Calculated properties

orthorhombic TiCaO3 in Pnma by HSE06, on the structure from r2SCAN -> ε∞ (HSE06) 5.05; vs experiment: electronic permittivity 6 (square of refractive index)
Be2LiBO4 in Pc, temperature: 300 by Boltzmann equation in r2SCAN -> isotropic average of the lattice thermal conductivity at 300 K at the r2SCAN level 69.0 W/(m·K), lowest directional κL at 300 K (r2SCAN, phonon BTE) 58.33 W/(m·K), κph anisotropy ratio (max/min, 300 K, r2SCAN-BTE) 1.40, r2SCAN Boltzmann-equation mean phonon linewidth relative to frequency at 300 K 0.34 %, off-diagonal share of the lattice thermal conductivity at 300 K from r2SCAN Boltzmann transport 0.53 %
Sr5Ge2N6 in C2/m by r2SCAN meta-GGA -> bulk modulus 77 GPa
stannite-type ZnAg2GeS4 by r2SCAN meta-GGA -> mean atomic volume 21.4 Å³ per atom
TlCu3In6SiTe13 in P1 by an optimally tuned hybrid with spin-orbit coupling -> calculated band gap 1.46 eV
Au3Sc3Sb4 in I-43d by r2SCAN+rVV10 -> enthalpy of formation -0.69 eV per atom
(100) TaHf3C4 surface in Pm-3m by r2SCAN meta-GGA -> surface formation energy 1.79 J/m2
DySc2Ru2Ir in P4/mmm by r2SCAN meta-GGA -> intrinsic resistivity at 300 K 5.5 μΩ·cm
SnO in P213, (110) surface by r2SCAN+rVV10 -> ionisation energy 5.17 eV; vs experiment: SnO (P4/nmm): ionisation energy 4.65 eV (film, p-type, measured in air, photoelectron spectroscopy in air)
(210) IrScTe surface in Pnma by r2SCAN+rVV10 -> surface formation energy 0.96 J/m2
Y3ONS2 in C2/m by HSE06 hybrid DFT -> mean atomic volume 19.3 Å³ per atom
InGeAsSe in R3m by r2SCAN+rVV10 -> shear modulus μ 19 GPa, Young's modulus 48 GPa
(130) C49 TiSi2 surface in Cmcm by r2SCAN+rVV10 -> work function Φ 4.40 eV; vs experiment: TiSi2 (Fddd): work function 3.95 eV
PtCuO2 in Pmna, temperature: 300 by r2SCAN+U (remark: without scattering by spins) -> lattice thermal conductivity along the most conductive direction at 300 K (BTE, r2SCAN+U) 56.63 W/(m·K), average lattice thermal conductivity of the isotopically pure crystal at 300 K (BTE, r2SCAN+U) 52.48 W/(m·K), κph,a (300 K, r2SCAN+U BTE) 56.63 W/(m·K), lattice thermal conductivity along the b axis at 300 K (BTE, r2SCAN+U) 41.65 W/(m·K), κph ∥ c (300 K, BTE, r2SCAN with Hubbard U) 55.71 W/(m·K)
ZnCdHg2S4 in I-42m, temperature: 300 by Boltzmann equation in PET-MAD, on a structure that the potential relaxed and DFT didn't -> MLIP-BTE ⟨κ_lat⟩ at 300 K 0.85 W/(m·K), lattice thermal conductivity along the most conductive direction at 300 K from the Boltzmann transport equation with a machine-learned potential 0.97 W/(m·K), phonon thermal conductivity κph in the direction where it is lowest, from the Boltzmann equation with an ML potential at 300 K 0.61 W/(m·K), anisotropy factor κ_lat(max)/κ_lat(min) at T = 300 K from the BTE with MLIP force constants 1.59, isotopically pure mean κL at 300 K (MLIP, BTE) 0.86 W/(m·K), average phonon broadening relative to mode frequency at 300 K from the BTE with a machine-learning force field 5.52 %
Cu4MnY in F-43m by r2SCAN meta-GGA -> max. atomic moment 4.30 μB, magnetization 0.58 T, unsigned degree of spin polarisation at EF 38 %, magnetic energy difference ΔE = E_other − EFM (lowest-energy other order) 11 meV per magnetic atom